Calculated properties

CuAuRb2Te2 (C2/m), (100) surface plane, 8.0 Å thick by HSE06 → ionization energy 4.10 eV
Ag2AuGaF6 (C2/m), (010) surface, 12.8 Å film by r2SCAN → ionization energy 6.62 eV
AgNO3 (P21212), (001) surface plane, 20.4 Å thick by HSEsol → ionization energy 7.73 eV
blossite (V2Cu2O7), (010) surface plane, 10.2 Å thick by r2SCAN (remark: not the ground state) → ionization energy 6.88 eV
AgAlO2 (Pna21), (100) surface, 13.4 Å film by r2SCAN → ionization energy 5.45 eV
LaZnPO (P4/nmm), (101) surface, 3.6 Å film by PBEsol → ionization energy 3.98 eV
ZnAlAsSe (R3m), (11-20) surface, 8.0 Å film by HSE06 → ionization energy 6.13 eV
ZnCaSi (P63/mmc), (11-20) surface plane, 8.4 Å thick by HSE06 (remark: doubtful: this k-mesh is coarse for a metal) → ionization energy 3.85 eV
ZnPbSeTe (P3m1), 2D sheet, 2 ML by HSEsol (remark: doubtful) → ionization energy 5.87 eV
Bi2Te2Se (P21/m), (001) surface plane, 11.9 Å thick by PBEsol → ionization energy 4.14 eV
Sc2STe2 (Cm), 2D sheet, 2 ML by r2SCAN+D3(BJ) (remark: doubtful) → ionization energy 5.24 eV
InBi3Se6 (P21/m), (010) surface plane, 4.1 Å thick by PBEsol → ionization energy 5.61 eV
Cu2CdGeSe4 (Pmn21), (010) surface, 13.7 Å film by LDA → ionization energy 5.05 eV
Bi5SbS3Te6 (Cm), 2D sheet, 2 ML by rVV10 (remark: doubtful) → ionization energy 4.94 eV
In2S3 (Cmc21), 2D sheet, 2 ML by rVV10 → ionization energy 6.68 eV
AgBaAsTe3 (P21/m), (110) surface plane, 11.6 Å thick by TM → ionization energy 4.11 eV
MgPSe3, 2D sheet by HISS → ionization energy 6.99 eV
Cd4ZnS4Te (I-4m2), (100) surface, 6.2 Å film by LDA → ionization energy 5.26 eV
Ga3N2P (Cmc21), (110) surface, 10.2 Å film by PBEsol+D3 → ionization energy 5.66 eV
PbCsAs (R3m), (010) surface plane, 15.3 Å thick by LDA → ionization energy 3.10 eV
BeZn2S3 (Imm2), (010) surface, 16.5 Å film by PBEsol → ionization energy 6.00 eV
Ni2SrF6 (P-31m), (11-20) surface plane, 7.8 Å thick by r2SCAN → ionization energy 6.58 eV
Al2AsSb (P3m1), (11-20) surface plane, 8.3 Å thick by LDA → ionization energy 5.34 eV
CsHO (Pnma), (110) surface plane, 9.2 Å thick by r2SCAN → ionization energy 3.98 eV
CdI2, neutral vacancy on the Cd sublattice in a sheet, supercell of 36 atoms by HSE06 → ionization energy 6.92 eV
NiK2O2, (110) thin film, approximately 11 Å thick by HSE06 → ionization energy 5.08 eV
GaInSeTe (P3m1), 2D sheet, 1L by r2SCAN+D3(BJ)-ATM (remark: doubtful) → ionization energy 5.47 eV
ZrSHBr (R3m), sheet, 1 layer by rVV10 (remark: doubtful) → ionization energy 6.85 eV
ScSH (P-6m2), (11-20) surface plane, 8.7 Å thick by HSE06 → ionization energy 5.72 eV
KLiPdCl6 (P312), (11-20) surface, 9.4 Å film by rSCAN → ionization energy 7.55 eV
Cs2KCrBr6 (Fm-3m), (110) surface, 11.8 Å film by r2SCAN+rVV10 → ionization energy 6.16 eV
HgSnS (P3m1), (11-20) surface, 7.9 Å film by LDA → ionization energy 5.20 eV